Calculated properties

Task: estimate the HSE06 on r2SCAN geometries result for an O atom (bonded to 1 In and 2 Ga at 1.85 to 2.12 Å) in melt-quenched amorphous InGaZnO4 (quench rate 270 K/ps) (quenched structure 2, no defects) (remark: such values missed their lab check; a learned potential made the glass).
Answer: NQCC C_Q for ¹⁷O 5.79 MHz